r2SCAN meta-GGA gives Y2In5Ge in Pmmm a bare intraband plasma frequency ħω_p of 5.60 eV, an unscreened plasma energy (minimum over polarisation directions) of 5.31 eV, a lowest bulk plasmon energy of 12.65 eV, a plasmonic quality factor −ε$_{1}$/ε$_{2}$ at 633 nm of 0.54, a solar-weighted absorptance of an optically thick sample of 27 % and a visible light transmission (VLT) through a 10 nm film of 16 %. r2SCAN meta-GGA gives Y$_{2}$NiPtGa$_{4}$ in Amm2 a mean atomic volume of 17.8 Å^3/atom. r2SCAN+rVV10 shifted to the HSE06 gap predicts that Ag$_{2}$PbF$_{6}$ in P$\bar{1}$ has a n(0) of 2.28, a clamped-ion dielectric permittivity ε(∞) of 5.19, a n at 589 nm of 2.99, a long-wavelength birefringence of 1.221, an optical anisotropy Δn (589 nm) of 2.495 and a direct-transition absorption onset at α = 1 × 10⁴ cm⁻¹ of 2.45 eV. r2SCAN meta-GGA predicts that FeCo$_{3}$ in P4/mmm has a real part of the relative permittivity at 633 nm of -8.8 and an imaginary dielectric function ε$_{2}$(633 nm) of 23.